First-principles data

crystal & symmetry & system & theory & remark & E$_{vac}$ − E$_{F}$ [eV] \\
\hline
BSe & - & neutral B on the Se site ($\mathrm{B_{Se}}$) in a sheet, 36-atom supercell & HSE06 & doubtful & 6.15 \\
Si$_{4}$C$_{3}$Ge & Pmn2$_{1}$ & (010)-oriented surface, t$_{film}$ = 11.5 Å & r²SCAN+D3(BJ) & - & 4.54 \\